Calculated properties

- RhSn2 (space group Cmce), +2% uniaxial strain along [100]: PET-MAD-S 1.6 (machine-learned potential) energy relative to the unstrained cell 2.913 meV/atom, uniaxial stress, positive in tension 2.213 GPa